| Formula | System | Method | Remark | Result |
|---|---|---|---|---|
| α-cristobalite SiO2(101) surface with 4.9 single silanol groups per nm² | Cl atom (in Cl2HHfS; bonded to Hf; one of 2 alike) of the adsorbed product of the step O-HfCl3* + H2S → O-HfCl2(SH)* + HCl (earlier: HfCl4 binds at O-H and loses Cl as HCl), adsorbed at an areal density of 0.61/nm² | HSE06 ΔSCF on r2SCAN+rVV10 geometries | not checked against measurements; the product may have lower forms | core-level Cl 2p3/2 binding-energy shift (relative to Cl bonded to Hf in gaseous HfCl4) -1.50 eV |
| bare, unpassivated (110) RuAl | Cl atom (bonded to W, and to Ru of the surface; one of 2 alike) of intact adsorbed WCl6, adsorbed at an areal density of 1.00/nm² | PBEsol ΔSCF on r2SCAN+rVV10 geometries | not checked against measurements; at best metastable, as a reacted form is lower | core-level Cl 2p3/2 binding-energy shift (relative to Cl bonded to W in gaseous WCl6, after adding the adsorbate-free surface's work function) -2.00 eV |
| pristine p(2×2)-reconstructed Si(100) with buckled dimers | Cl atom (in ClMoO2; bonded to Mo) of the adsorbed product of the step MoO2Cl2 → MoO2Cl* + Cl*, adsorbed at an areal density of 0.85/nm² | HSE06 ΔSCF on r2SCAN+rVV10 geometries | not checked against measurements; the product may have lower forms; less sure, as electrons probably drifted into a level that the hole pulls down | core-level Cl 2p3/2 binding-energy shift (relative to Cl bonded to Mo in gaseous MoO2Cl2) -2.63 eV |
| fluorinated monoclinic HfO2(-111) surface (18.3 F/nm²) | Cl atom (bonded to Hf; one of 3 alike) of intact adsorbed HfCl4, adsorbed at an areal density of 0.76/nm² | r2SCAN ΔSCF on r2SCAN+rVV10 geometries | not checked against measurements; the surface is metastable, as it has a lower form; partly dissociated, with a bond stretched by over 18%; a bond of the surface opens | core-level Cl 2p3/2 binding-energy shift (relative to Cl bonded to Hf in gaseous HfCl4) -1.31 eV; initial-state part of the Cl 2p3/2 shift (relative to Cl bonded to Hf in gaseous HfCl4) -0.34 eV; final-state (screening) part of the Cl 2p3/2 shift (relative to Cl bonded to Hf in gaseous HfCl4) -0.97 eV |
| clean Ru(0001) | Cl atom (in C2H6ClSi; bonded to Si, and to Ru of the surface) of reacted SiMe2Cl2 (split into C2H6ClSi (on Ru) and Cl (on Ru)), adsorbed at an areal density of 0.99/nm² | PBEsol ΔSCF on r2SCAN+rVV10 geometries | not checked against measurements; other products may be lower | core-level Cl 2p3/2 binding-energy shift (relative to Cl bonded to Si in gaseous SiMe2Cl2, after adding the adsorbate-free surface's work function) -1.66 eV |
| amorphous Si3N4 with 4.3 NH2 and 4.3 NH per nm² | Cl atom (bonded to Cl, and to N of the surface) of intact adsorbed Cl2, coverage 0.86 per nm² | r2SCAN ΔSCF on r2SCAN+rVV10 geometries | not checked against measurements; one small patch, and a learned potential made the glass; the surface is metastable, as it has a lower form; less sure, as electrons probably drifted into a level that the hole pulls down | core-level Cl 2p3/2 binding-energy shift (relative to Cl bonded to Cl in gaseous Cl2) -4.25 eV; final-state (screening) part of the Cl 2p3/2 shift (relative to Cl bonded to Cl in gaseous Cl2) -2.44 eV |
| clean Cu(111) | Cl atom (bonded to Si) of intact adsorbed SiH3Cl, adsorbed at an areal density of 1.14/nm² | r2SCAN ΔSCF on r2SCAN+rVV10 geometries | not checked against measurements; at best metastable, as a reacted form is lower | core-level Cl 2p3/2 binding-energy shift (relative to Cl bonded to Si in gaseous SiH3Cl, after adding the adsorbate-free surface's work function) -2.27 eV; initial-state part of the Cl 2p3/2 shift (relative to Cl bonded to Si in gaseous SiH3Cl, after adding the adsorbate-free surface's work function) 0.60 eV; final-state (screening) part of the Cl 2p3/2 shift (relative to Cl bonded to Si in gaseous SiH3Cl, after adding the adsorbate-free surface's work function) -2.87 eV |
| clean Mo(110) | Cl atom (in Cl3Mo; bonded to Mo, and to 2 Mo of the surface) of the adsorbed product of the step MoCl4* → MoCl3* + Cl* (earlier: MoCl5 dissociates at its bond to Cl), adsorbed at an areal density of 0.89/nm² | r2SCAN ΔSCF on r2SCAN+rVV10 geometries | not checked against measurements; the product may have lower forms | core-level Cl 2p3/2 binding-energy shift (relative to Cl bonded to H in gaseous HCl, after adding the adsorbate-free surface's work function) -3.59 eV; initial-state part of the Cl 2p3/2 shift (relative to Cl bonded to H in gaseous HCl, after adding the adsorbate-free surface's work function) 0.69 eV; final-state (screening) part of the Cl 2p3/2 shift (relative to Cl bonded to H in gaseous HCl, after adding the adsorbate-free surface's work function) -4.28 eV |
| clean Co(0001) | Cl atom (bonded to Si, and to Co of the surface) of intact adsorbed SiMe3Cl, adsorbed at an areal density of 1.19/nm² | RPBE ΔSCF on r2SCAN+rVV10 geometries | not checked against measurements; at best metastable, as a reacted form is lower | core-level Cl 2p3/2 binding-energy shift (relative to Cl bonded to Si in gaseous SiMe3Cl, after adding the adsorbate-free surface's work function) -0.79 eV |
| clean Rh(111) | Cl atom (bonded to Al) of intact adsorbed AlMeCl2, adsorbed at an areal density of 1.01/nm² | PBEsol ΔSCF on r2SCAN+rVV10 geometries | not checked against measurements | core-level Cl 2p3/2 binding-energy shift (relative to Cl bonded to Al in gaseous AlMeCl2, after adding the adsorbate-free surface's work function) -2.33 eV |
| p(2×2)-O/Ir(111) (0.25 ML, fcc hollow) | Cl atom (in Cl2Si; bonded to Si, and to Ir of the surface) of reacted Si2Cl6 (split into Cl2Si (on Ir and O), Cl3OSi (with O from the slab, on Ir) and Cl (on Ir)), adsorbed at an areal density of 0.98/nm² | RPBE ΔSCF on r2SCAN+rVV10 geometries | not checked against measurements; other products may be lower | core-level Cl 2p3/2 binding-energy shift (relative to Cl bonded to Si in gaseous Si2Cl6, after adding the adsorbate-free surface's work function) -2.01 eV |
| hydroxylated α-Al2O3(0001), with 15.3 bridging OH per nm² | Cl atom (in Cl3Si; bonded to Si; accepting an H bond from O; one of 3 alike) of the adsorbed product of the step O-H* + SiCl4 → O-SiCl3* + HCl, coverage 0.73 per nm² | PBEsol ΔSCF on r2SCAN+rVV10 geometries | not checked against measurements; the product may have lower forms | core-level Cl 2p3/2 binding-energy shift (relative to Cl bonded to Si in gaseous SiCl4) -2.09 eV |